Computed values

amorphous InGaZnO4, In atom (bonded to 7 O at 2.08 to 2.61 Å), defect-free, quenched sample 7; DFT-r2SCAN (remark: such values missed their lab check, which had only other elements; a learned potential made the glass); ¹¹⁵In NMR quadrupolar coupling parameter C_Q 269 MHz; electric field gradient asymmetry parameter 0.59
gaseous Ti(C2H5)Cl3; ωB97X-D3(BJ); electric dipole magnitude 2.26 D
bare, unpassivated (-111) surface of the monoclinic polymorph of HfO2, F atom (bonded to C, and to Hf of the surface; one of 2 alike) of intact adsorbed octafluorocyclobutane, adsorbed at an areal density of 0.76/nm²; HSE06 ΔSCF on r2SCAN+rVV10 geometries (remark: its lab check passed, but had no case like this); E_B(F 1s) (adsorbate-free surface E_vac = 0, calibrated to one experimental line) 694.26 eV
2×1-reconstructed Si(100) slab with both atoms of every dimer singly H-terminated, surface Si atom (bonded to 3 Si, and to Si of the adsorbate; level with the adsorbate-free surface's top heavy atom) beside the adsorbed product of the step Si-H* + Si(nPr)Cl3 → Si-Si(nPr)Cl2* + HCl, adsorbed at an areal density of 0.85/nm²; r2SCAN ΔSCF on r2SCAN+rVV10 geometries (remark: its lab check passed, but had no case like this; the product may have lower forms); E_B(Si 2p3/2) (adsorbate-free surface E_vac = 0, calibrated to one experimental line) 103.99 eV; Si 2p3/2 core-level shift with respect to the substrate line 0.14 eV; initial-state contribution to the Si 2p3/2 core-level shift relative to the substrate peak 0.03 eV; Si 2p3/2 core-level shift from the substrate line (final-state part only) 0.11 eV
a single Mo adatom on one layer of pseudomorphic W on Ta(110); r2SCAN+rVV10 (remark: this method missed its lab check on metal adatoms; the added element's arrangement is assumed); adatom binding energy relative to the free atom (negative = bound) -5.183 eV
charge-compensated Tm-doped tetragonal ZrO2 (P42/nmc) with Tm on 18.8% of cation sites and vacancies on 4.69% of O sites, σ = 0, single SQS configuration, Zr26Tm6O61; DFT (LDA) (remark: not checked against measurements; the tetragonal cell is distorted, and is tetragonal only on average; nearer to cubic than to tetragonal); mean optical dielectric constant 5.32
cation-codoped polar orthorhombic HfO2 containing Al (6.25% of cation sites) and Nb (6.25% of cation sites), mechanically free, single Hf28Al2Nb2O64 SQS, monodomain, long axis as 1, polarization as 3, sign of P taken from the fluorite reference; DFT (LDA) (remark: not checked against measurements); elastic stiffness coefficient c44 (Voigt notation) 90 GPa; elastic stiffness coefficient c55 (Voigt notation) 90 GPa; elastic stiffness coefficient c66 (Voigt notation) 128 GPa
hydroxylated (010) surface of β-Ga2O3 with terminal and bridging OH densities of 5.8 and 5.8 nm⁻², respectively, reaction O-H* + ZnCl2 → O-ZnCl* + HCl (first ligand exchange), surface cell area 1.37 nm²; r2SCAN+rVV10 (remark: the saddle covers only a later part of the step); QTAIM (Bader) charge of the reacting H atom at the transition state 0.48 e; QTAIM (Bader) charge of the reacting Zn atom at the transition state 1.30 e; QTAIM (Bader) charge of the reacting Cl atom at the transition state -0.54 e
gaseous HCOF, name: formyl fluoride; binary-encounter-Bethe (BEB) theory on Hartree-Fock orbitals with an ωB97M-V threshold (remark: not checked against measurements); 200 eV total electron ionisation (EI) cross-section 3.66 Å²; 500 eV total electron ionisation (EI) cross-section 2.38 Å²; 1000 eV total electron ionisation (EI) cross-section 1.51 Å²
gaseous RhCl2(OH)⁺, doublet, cation of: dichloro(hydroxo)rhodium; B2GP-PLYP-D3(BJ)//ωB97X-D3(BJ); relative electronic energy of the quartet state (doublet = 0) 0.17 eV
interstitially dissolved O at the Σ3 (111)[1-10] symmetric tilt grain boundary in CsCl-type RuAl, solute coverage 6.49 atoms/nm²; PBEsol + Landauer transport (remark: the same calculation in r2SCAN missed its lab check on pure metals' clean boundaries; the functionals differ widely on the added resistance; may not be converged); impurity-induced excess boundary resistance (resistance × area) 0.19 fΩ m²; Sharvin-corrected specific resistance 1.69 fΩ m²; mean electron reflection probability 70.0 %; Landauer conductance per unit cross-sectional area 0.4149 ×10¹⁵ S/m²
reaction Ti(CH3CH(CH3)O)2* → Ti(CH3CH(CH3)O)* + CH3CH(CH3)O* on N/Ti-terminated TiN(100); harmonic transition-state theory on rev-vdW-DF2 (remark: this method missed its lab check on barriers); 200 °C forward rate constant, log10(k/s⁻¹) -9.9; 300 °C forward rate constant, log10(k/s⁻¹) -6.0; 400 °C forward rate constant, log10(k/s⁻¹) -3.2; 300 °C reverse rate constant per site at unit coverages, log10(k/s⁻¹) 9.7